We ran RPBE on rescaled r2SCAN geometries on interstitial Br in Ni3Si (Pm-3m) (Br takes a site of Si and pushes that atom out, under 1 bar each of HBr and H2, if no compound forms) (remark: not checked against measurements; the small cell strains the interstitial, raising its energy) and found that its log10 of the bromine solubility (atoms per host atom) at 100 °C is -108.2, its log10 of the bromine solubility (atoms per host atom) at 400 °C is -61.8 and its log10 of the bromine solubility (atoms per host atom) at 800 °C is -40.2.
We ran r2SCAN+rVV10 on rescaled r2SCAN geometries on Br trapped at a vacancy in Ta (Im-3m) (vacancies in equilibrium, under 1 bar of Br2, if no compound forms) (remark: not checked against measurements) and found that its log10 of the bromine solubility (atoms per host atom) at 100 °C is -28.2, its log10 of the bromine solubility (atoms per host atom) at 400 °C is -16.9 and its log10 of the bromine solubility (atoms per host atom) at 800 °C is -11.6.